Simulation summary

crystal  system  theory  remark  result
rutile TiO2 with 1 B for Ti and 1 Ta for Ti in 8 formula units  lowest arrangement found, stress-free, space group P1, the ideal rutile cell's axes a ≤ b  PBEsol on r²SCAN+rVV10 geometries  not checked against measurements  average boron Born charge along a 3.24 e; avg. B Born effective charge (BEC, bb component) 1.56 e; average Born effective charge of B along the c axis 3.82 e; average oxygen Born charge along a -2.74 e; avg. O Born effective charge (BEC, bb component) -2.78 e; average Born effective charge of O along the c axis -3.33 e
TiO<sub>2</sub>:B,F (rutile, 1 B_Ti + 1 F_O in 8 f.u.)  energetically most favorable arrangement found, stress-free (P1), referred to the ideal rutile cell with a ≤ b  PBEsol on r²SCAN+rVV10 geometries  not checked against measurements  average boron Born charge along a 3.32 e; avg. B Born effective charge (BEC, bb component) 1.43 e; average Born effective charge of B along the c axis 3.66 e; average titanium Born charge along a 5.65 e; avg. Ti Born effective charge (BEC, bb component) 5.70 e; average Born effective charge of Ti along the c axis 6.88 e